Crystal	Space group	Case	Method	Result
Cd2HgZnS4	P3m1	-	r2SCAN	ΔHf -0.69 eV/atom
GeSi2	I41/amd	+1% [100] uniaxial strain	LDA	computed energy band gap 0.31 eV